Within r2SCAN+D3(BJ), Ge1 S1 Se3 Sn1 in P3m1, No. 156 is found to have a theoretical smallest direct gap of 0.659 eV.